Simulation summary

Crystal & System & Theory & Remark & Activation barrier for ferroelectric switching [meV per formula unit] \\
\hline
polar orthorhombic (Pca21) ZrO$_{2}$ with Sb on 6.25% of the cation sites and compensating vacancies on 1.56% of the O sites & zero pressure, single Zr$_{30}$Sb$_{2}$O$_{63}$ SQS realization, lowest switching path found with all atoms free to move independently, 32 f.u. & DFT (PBEsol) & not checked against measurements & 32.8 \\